First-principles data

| Formula | Space group | Theory | Average distance from Sn to its 7 nearest neighbors [angstrom] |
|---|---|---|---|
| SnPbCl4 | P-1 | r2SCAN meta-GGA | 2.992 |